Computed values

permingeatite (Cu₃SbSe₄), under biaxial strain of +2% in the (001) plane by DFT (PBEsol) => (001) out-of-plane strain -2.798 %
VMnZn₆ (P4/mmm, No. 123), under biaxial strain of -0.8% in the (001) plane by DFT (PBEsol) (remark: doubtful) => (001) out-of-plane strain 0.815 %
Ir₂Cu (I4/mcm, No. 140), under biaxial strain of -2% in the (001) plane by DFT (PBEsol) => (001) out-of-plane strain 2.469 %
Hf3ZrC2N2 (I4/mmm), -2.25% biaxial strain in the (001) plane by DFT (r2SCAN) => (001) out-of-plane strain 0.966 %
ZrSiO₄ (I4₁/amd, No. 141), under biaxial strain of -0.75% in the (001) plane by DFT (PBEsol) => (001) out-of-plane strain 0.505 %
Sr₂TiNbO₆ (P4/mmm, No. 123), under biaxial strain of -1.5% in the (001) plane by DFT (r2SCAN) => (001) out-of-plane strain 0.842 %
rutile-type NiF₂, under biaxial strain of +1% in the (001) plane by DFT (PBEsol) (remark: doubtful) => (001) out-of-plane strain -1.134 %
LiCH3O3 (Pna21), -1% biaxial strain in the (001) plane by PBE+D3(BJ) => (001) out-of-plane strain 0.793 %
Y₂Sc₂InN₅ (I4/mmm, No. 139), under biaxial strain of -0.5% in the (001) plane by DFT (PBE) => (001) out-of-plane strain 0.314 %
pre-perovskite PbTiO₃, under biaxial strain of +2% in the (001) plane by DFT (PBEsol) => (001) out-of-plane strain -0.980 %
Pt₂Cu₃Al₅ (P4/mmm, No. 123), under biaxial strain of -1.5% in the (001) plane by DFT (PBE) => (001) out-of-plane strain 1.875 %
YBaCuFeO₅ (P4mm, No. 99), under biaxial strain of -1.5% in the (001) plane by DFT (PBE) (remark: doubtful) => (001) out-of-plane strain 2.037 %
FePt2Ni3 (P4/mmm), +1% biaxial strain in the (001) plane by DFT (PBEsol) => (001) out-of-plane strain -1.399 %
C₃Si (P-4m2, No. 115), under biaxial strain of -2% in the (001) plane by DFT (PBEsol) => (001) out-of-plane strain 0.836 %
RhAuPb₄ (I422, No. 97), under biaxial strain of +2% in the (001) plane by DFT (PBE) => (001) out-of-plane strain -1.672 %
Al₂PAs (P-4m2, No. 115), under biaxial strain of +2.4% in the (001) plane by DFT (PBE) => (001) out-of-plane strain -2.348 %